We ran r2SCAN+SOC on antimony on the bismuth site (Sb<sub>Bi</sub>) in Zr<sub>4</sub>Bi<sub>3</sub> in I-43d (1 in 12) and found that its density of states within about 0.4 eV of the Fermi level is 0.730 states/eV per atom.
When V substituting for Ag in L12 Pt3Ag in Pm-3m (1 in 8) is calculated with DFT-r2SCAN, the density of states within about 0.4 eV of the Fermi level is 0.861 states/eV per atom.